Calculated properties

Compound & Case & Method & Remark & Result \\
\hline
Si DB with three O nearest neighbours near the interface of SiO$_2$/4H-SiC, polar faces & 4.6 Å into the amorphous SiO2 from interface 1, the Si face, (0001), of 4H-SiC against SiO2, total charge 0, reaction: Si• + H2S → Si-SH + H & LC-ωPBE & one path at one site in one model; an end point may not be fully relaxed; the path dips below its start; not checked against measurements & energy change from the isolated neutral dangling bond and gaseous H$_2$S to the initial state 0.31 eV \\
near-interface Si dangling bond with three O neighbours in SiO$_2$/Si(001) (model 3) & 3.6 Å into the amorphous SiO2 from interface 2, total charge 0, reaction: Si• + H2S → Si-SH + H & HISS & one path at one site in one model; not checked against measurements & energy change from the isolated neutral dangling bond and gaseous H$_2$S to the initial state 0.06 eV; transition-state energy relative to the isolated neutral dangling bond and gas-phase H$_2$S 0.27 eV; final-state energy relative to the isolated neutral dangling bond and gas-phase H$_2$S 0.07 eV \\
threefold-coordinated Ga atom with one dangling bond and three N neighbours, near the interface between SiO$_2$ and the polar faces of GaN & 0.7 Å into the GaN from interface 1, the Ga face, (0001), of GaN against SiO2, total charge 0, reaction: Ga• + H2S → Ga-SH + H & RPBE & one path at one site in one model; the released atom ends up bonded, not free; not checked against measurements & energy change from the isolated neutral dangling bond and gaseous H$_2$S to the initial state 1.03 eV; final-state energy relative to the isolated neutral dangling bond and gas-phase H$_2$S 1.68 eV \\
O3≡Si• dangling bond near the SiO$_2$/Si$_{0.75}$Ge$_{0.25}$(001) interface, with the Si$_{0.75}$Ge$_{0.25}$ pseudomorphically strained to Si & 3.6 Å into the amorphous SiO2 from interface 2, total charge 0, reaction: Si• + H2S → Si-SH + H & r2SCAN+rVV10 & one path at one site in one model; not checked against measurements & energy change from the isolated neutral dangling bond and gaseous H$_2$S to the initial state -0.44 eV; transition-state energy relative to the isolated neutral dangling bond and gas-phase H$_2$S -0.29 eV; final-state energy relative to the isolated neutral dangling bond and gas-phase H$_2$S -0.37 eV \\